Simulation summary

| compound | case | method | energy of the lowest-lying structure found with net charge -2 and pair distance 4.5 Å, referenced to the closest pair [eV] |
|---|---|---|---|
| α-gallium nitride | complex of gallium-site beryllium and gallium-site magnesium | DFT-r2SCAN | -0.14 |